Computed values

r2SCAN with HSE06 band edges predicts that Ge replacing Hf in ordered Hf₀.₅Zr₀.₅O₂ (P-1) (ordered phase of the alloy) has a max. stable charge state q of 2 e and a lowest stable net charge of -2 e.
r2SCAN+rVV10 predicts that a free-standing (11-20) film of 6 cation layers cut from α (corundum, R-3c) Al2O3 (indexed on a 4.8 × 4.8 × 13.0 Å cell, with 1 × (O replaced by 2 F) on each face per 36 Å² cell) (remark: not checked against measurements; the k-mesh can miss a band edge) has an electron affinity E_vac − E_C (bulk E_C, avg. of both faces) of 1.41 eV.
ωB97M-V//r2SCAN+rVV10 gives the reaction HexSH → C6H13S* + H* (by S-H scission, opening one of the surface's Si-O bonds; HexSH = hexanethiol) on methylated amorphous SiO₂ as a model for SiOCH, with 2.8 Si–CH₃ nm⁻² and 1.4 OH nm⁻² (1.45 nm² supercell) (remark: not checked against measurements; one patch of a glass that a learned potential made; the slab may have a lower form) a reaction energy with the products still adsorbed, referenced to the separated reactants of 0.92 eV.
RPBE + Boltzmann transport with electron-phonon scattering gives B2 SrCd (remark: the same calculation in r2SCAN missed its lab check) a phonon contribution to the electrical resistivity at 295 K of 20.0 μΩ cm and an electron mean free path at 295 K, ρλ/ρ_ph of 7.50 nm.
HSE06 ΔSCF on r2SCAN+rVV10 geometries predicts that a surface Hf atom (bonded to 6 O, and to O of the adsorbate; 1.2 Å below the adsorbate-free surface's top heavy atom) beside reacted H2O (split into OH (on Hf) and H (on O)) on bare m-HfO₂(-111) surface (surface coverage 0.76 nm⁻²) (remark: its lab check passed, but had no case like this; other products may be lower; less sure for a transition metal in a compound) has a Hf 4f7/2 BE shift from the substrate signal of -0.17 eV.
r2SCAN predicts that indium-doped wurtzite AlN, 8.33% of cation sites, column-ordered along the c direction (σ = 0, Al₄₄In₄N₄₈ supercell) (remark: the same calculation in r2SCAN+rVV10 missed its lab check) has a thickness-extensional coupling factor squared, k_t² of 5.8 %.
r2SCAN-D4/SMD//B3LYP-D4 with 12 explicit outer waters gives [Ru(H₂O)₆]³⁺(aq) + C₃H₆NO₃⁻(aq) ⇌ [Ru(C₃H₆NO₃)(H₂O)₄]²⁺(aq) + 2 H₂O (ligand, in any protonation state: L-serinate) (remark: the same calculation in ωB97M-V/SMD missed its lab check; the method's mean absolute error on like measurements is 1.9 log units) a log10 of the stability constant at 25 °C of 13.7.
r2SCAN predicts that an O atom (bonded to 1 In, 1 Ga and 2 Zn; 3.08 Å from the defect) at interstitial H (charge +1; as a hydroxyl; nearest metals Zn at 2.3 Å, Ga at 2.5 Å, Zn at 2.6 Å, Ga at 2.7 Å and Zn at 3.4 Å) in glassy InGaZnO₄ (remark: such values missed their lab check; a learned potential made the glass) has a ¹⁷O QCC (C_Q) of -2.90 MHz and a η_Q of 0.54.